Crystal  Symmetry  Case  Theory  Remark  Result
monoclinic HfO2  #14  point defect Fe_i, net spin moment: 3 μB for charge +3, 4 μB for charge +2  DD-r2SCAN  -  mass-weighted displacement ΔQ between the charge states (+3/+2) 2.13 amu^½ Å; largest displacement of an atom between the charge states (+3/+2) 0.14 Å
hafnium zirconium oxide (HfZrO4)  #7  V_O-V_O, two O sites: 2 Hf + 1 Zr at d̄ = 2.11 Å, and 2 Hf + 2 Zr at d̄ = 2.19 Å, M = 0 μB (q = -2), 1 μB (q = -3)  HSE06  one charge is never the lowest (negative U)  mass-weighted displacement ΔQ between the charge states (-2/-3) 2.40 amu^½ Å; largest displacement of an atom between the charge states (-2/-3) 0.14 Å
alpha-Al2O3  #167  H_i-F_O, net spin moment: 1 μB for charge +1, 0 μB for charge 0  r2SCAN  one charge is never the lowest (negative U)  mass-weighted displacement ΔQ between the charge states (+1/0) 4.14 amu^½ Å; largest displacement of an atom between the charge states (+1/0) 1.20 Å
α-quartz SiO2  P3221  Ge on Si's site next to interstitial Na, net spin 0 μB at charge +1 and 1 μB at charge 0, in a metastable form at charge 0  HISS  one charge is never the lowest (negative U)  mass-weighted displacement ΔQ between the charge states (+1/0) 5.37 amu^½ Å; largest displacement of an atom between the charge states (+1/0) 0.48 Å
wurtzite GaN  P63mc  Al on Ga's site next to a vacancy of N, net spin 0 μB at charge +3 and 1 μB at charge +2  DD-r2SCAN  one charge is never the lowest (negative U); the pair isn't bound at some charges  mass-weighted displacement ΔQ between the charge states (+3/+2) 3.88 amu^½ Å; largest displacement of an atom between the charge states (+3/+2) 0.31 Å
4H-SiC  P63mc  Al on C's site, on the hexagonal site of C, net spin 2 μB at charge +1 and 1 μB at charge 0  HSE06  the same atoms are lower as another defect; the spin is unsure  mass-weighted displacement ΔQ between the charge states (+1/0) 0.86 amu^½ Å; largest displacement of an atom between the charge states (+1/0) 0.08 Å
aluminum nitride (AlN)  -  V_N-Zn_Al, net spin moment: 0 μB for charge 0, 1 μB for charge -1  DD-r2SCAN  -  mass-weighted displacement ΔQ between the charge states (0/-1) 1.89 amu^½ Å; largest displacement of an atom between the charge states (0/-1) 0.15 Å
cubic Y2O3  #206  point defect Cu_Y, 6-coordinate Y site, mean Y–O bond length 2.28 Å, spin-only moments 2 μB (charge 0) and 1 μB (charge -1), charge -1 in a higher-lying local minimum  HSE06  -  mass-weighted displacement ΔQ between the charge states (0/-1) 3.03 amu^½ Å; largest displacement of an atom between the charge states (0/-1) 0.40 Å